DFT results

## Ga3Se4 in P-43m
r²SCAN+rVV10 results
NN Ga–Se separation: 2.47 Å

## monoclinic NiPSe<sub>3</sub> in C2/m
r²SCAN+rVV10 results
electron effective mass m* (in-plane): 1.5 m0
density-of-states mass of conduction electrons: 2.4 m0
electron effective density of states (Nc) at room temperature: 9.2e+19 cm^-3
energy separation to the next conduction band of the same spin: 0.06 eV
hole mass: 1.5 m0
effective mass of holes within the layers: 1.5 m0